Computed values

Compound; Space group; Method; Remark; Formation energy [eV per atom]; observed
MgCuGa; P-62m; r2SCAN meta-GGA; -; -0.15; -
C4Hf2NbTa; No. 25; DFT-LDA; -; -0.87; -
Au2CdCe; No. 225; r2SCAN meta-GGA; doubtful; -0.66; -
CdSeO4; Pmn21; r2SCAN meta-GGA; -; -0.98; CdSeO4 (phase not stated): formation enthalpy = -151.3 kcal/mol (298 K)
Al4Ga3InLa2; No. 38; r2SCAN meta-GGA; -; -0.49; -
lanthanum disilicide; No. 186; DFT (PBEsol); -; -0.52; LaSi2 (I41/amd): formation enthalpy = -44.4 kcal/mol, or -0.642 eV/atom (298 K)
BiK3O9Ta2; No. 164; optB88-vdW; doubtful: it includes the strain energy of another functional's geometry; -2.43; -
calcium monoaluminate; No. 11; MS1; -; -3.20; CaAl2O4 (P21/c): formation enthalpy = -2326.3 kJ/mol (298.15 K)
Hf2SeSi2Te; No. 99; HSE06 hybrid DFT; doubtful: it includes the strain energy of another functional's geometry; -0.94; -
CdO6SnZn3; No. 160; SevenNet-0+D3(BJ) (machine-learned potential); -; -1.39; -
Al2Sr; No. 141; r²SCAN+SOC; -; -0.25; -
MoN4TiZr2; No. 139; DFT (PBEsol); -; -1.47; -